Calculated properties

r2SCAN meta-GGA predicts that ordered Hf$_{0.5}$Ti$_{0.5}$Si (Pmn2$_1$, orthorhombic) has a mean Bader charge (Hf) of 1.37 e, a mean Bader charge (Ti) of 1.25 e and a mean Bader charge (Si) of -1.31 e. r²SCAN+rVV10 gives AuBi$_2$Ca$_3$Sn$_3$ (P$\bar{6}$2m, hexagonal) an absorption of a small sphere in water (400 to 700 nm) of 14 μm²/μm³ and an absorption of a small sphere in water (700 to 1350 nm) of 7.8 μm²/μm³. r²SCAN + SOC predicts that AlBiF$_6$ (R$\bar{3}$, rhombohedral) has a valence spin splitting of 0.00 meV, a valence spin splitting coefficient α of 0.00 eV Å, a conduction spin splitting of 0.00 meV and a conduction spin splitting coefficient α of 0.00 eV Å. r2SCAN meta-GGA gives Ca$_2$Ni$_7$ (R$\bar{3}$m, rhombohedral) (remark: metallic, and in good metals electrons carry most of the heat) a bulk over shear modulus of 2.08, a longitudinal sound speed of 5.56 km/s, a transverse sound speed of 3.01 km/s, a mean sound speed of 3.36 km/s, a Debye temperature of 415 K and a minimum lattice thermal conductivity of 1.1 W/(m K). r2SCAN meta-GGA gives La$_3$Tl (Pm$\bar{3}$m, cubic) a formation energy of -0.32 eV per atom. r²SCAN+rVV10 predicts that Bi$_7$Sb$_3$ (R3m, rhombohedral) has an absorption of a small sphere in water (400 to 700 nm) of 7.3 μm²/μm³ and an absorption of a small sphere in water (700 to 1350 nm) of 2.2 μm²/μm³. r2SCAN meta-GGA predicts that La2RuAg (Fm-3m) has a colour CIELAB (L*) of 79, a colour CIELAB (a*) of -2, a colour CIELAB (b*) of 5 and a colour CIELAB (C*) of 5. r2SCAN meta-GGA predicts that Co$_2$GaNb$_2$ (Immm, orthorhombic) has a volume of 14.2 Å³ per atom. r²SCAN+rVV10 predicts that Ge$_2$PaTe$_6$Tl$_3$ (C2/m, monoclinic) has a field gradient Vzz (Pa) of 10.9 ×10²¹ V/m², a field gradient's asymmetry (Pa) of 0.10, a field gradient Vzz (Ge) of -1.72 ×10²¹ V/m², a field gradient's asymmetry (Ge) of 0.10, a quadrupole coupling size (Ge) of 8.13 MHz and a highest NQR line (Ge) of 1.35 MHz. r2SCAN meta-GGA predicts that Rb$_{2}$LiRhF$_{6}$ (Fm$\bar{3}$m, No. 225) has an electrons per atom (filled shells, Rb 4p) of 6.0, a band centre from the valence band top (filled shells, Rb 4p) of -8.78 eV, an electrons per atom (filled shells, Rh 4d) of 7.1, a band centre from the valence band top (filled shells, Rh 4d) of -1.83 eV, an electrons per atom (filled shells, F 2p) of 5.7 and a band centre from the valence band top (filled shells, F 2p) of -3.86 eV. r2SCAN meta-GGA predicts that Ni$_3$Rh$_4$W (Pmma, orthorhombic) has a site moments (W) of -0.13 μB. r²SCAN+U predicts that Bi4Al7CrO18 (P2) has an elastic constant (C46) of 1.5 GPa. r²SCAN+U gives Mg$_{14}$MnO$_{16}$Sr (Pmmm, orthorhombic) an energy above hull of 111 meV/atom and a density of 3.81 g/cm³. r2SCAN meta-GGA predicts that Gd$_2$HfO$_5$ (C2/c, monoclinic) has a mean Bader basin volume (Gd) of 15.3 Å³, a mean Bader basin volume (Hf) of 10.0 Å³ and a mean Bader basin volume (O) of 15.1 Å³. r²SCAN+rVV10 predicts that C$_7$H$_{11}$NO$_3$S (Cc, monoclinic) has an elastic constant (C44) of 4.9 GPa, an elastic constant (C55) of 3.9 GPa, an elastic constant (C66) of 12.8 GPa, an elastic constant (C15) of -0.2 GPa, an elastic constant (C25) of 0.6 GPa and an elastic constant (C35) of -1.8 GPa. r2SCAN meta-GGA gives Cr$_2$CuO$_8$Sr (P$\bar{1}$, triclinic) an effective density of valence states at 300 K of 2.3e+20 per cm³, a distance to the next valence band of its spin of 0.82 eV and a distance to the valence top of the other spin of 0.37 eV. r2SCAN meta-GGA predicts that ClO$_4$TmW (P$\bar{1}$, triclinic) has an elastic constant (C24) of -3.7 GPa, an elastic constant (C25) of 3.9 GPa, an elastic constant (C26) of -15.7 GPa, an elastic constant (C34) of -3.8 GPa, an elastic constant (C35) of 5.8 GPa and an elastic constant (C36) of 14.5 GPa. r2SCAN meta-GGA predicts that AsSc$_2$Si (Cmcm, orthorhombic) has a field gradient Vzz (Si) of -3.20 ×10²¹ V/m², a field gradient's asymmetry (Si) of 0.18, a field gradient Vzz (As) of -3.14 ×10²¹ V/m², a field gradient's asymmetry (As) of 0.09, a quadrupole coupling size (As) of 23.6 MHz and a highest NQR line (As) of 11.8 MHz. r2SCAN meta-GGA predicts that LuAgSe2 (P-3m1) has an electron density of states mass of 3.0 m_e, an effective density of conduction states at 300 K of 1.3e+20 per cm³, a distance to the next conduction band of 1.37 eV, a hole mass of 0.42 m_e, a hole density of states mass of 0.79 m_e and an effective density of valence states at 300 K of 1.8e+19 per cm³. r²SCAN+rVV10 predicts that I$_5$PtRb$_2$ (Cmmm, orthorhombic) has a field gradient Vzz (Rb) of 2.66 ×10²¹ V/m², a field gradient's asymmetry (Rb) of 0.28, a quadrupole coupling size (Rb) of 8.60 MHz and a highest NQR line (Rb) of 4.36 MHz. r²SCAN shifted to the HSE06 gap predicts that BaNb$_2$O$_{11}$P$_2$ (R$\bar{3}$c, rhombohedral) has an onset of direct absorption at 1 per μm of 4.26 eV, a computed onset above band gap of 0.08 eV, an onset of direct absorption at 10 per μm of 4.89 eV, a direct absorption at 589 nm of 0.00 per μm and an efficiency of an ideal solar cell 0.5 μm thick by direct absorption of 0.0 %. r2SCAN meta-GGA gives Ga$_2$HfN$_2$V$_3$ (P3m1, trigonal) a magnetic moment of 0.00 μB per atom. r²SCAN+U predicts that SrV4O8 (C2/m) has a shear modulus of 40.5 GPa, a Young's modulus of 104 GPa, a Poisson ratio of 0.29, a density of 3.93 g/cm³, a hydrostatic bulk modulus of 78.6 GPa and a universal anisotropy index of 2.7. HSE06 hybrid DFT predicts that C2H6O2N4 (P21/c) has a computed least direct gap of 4.59 eV and a computed band gap with spin-orbit coupling of 4.54 eV.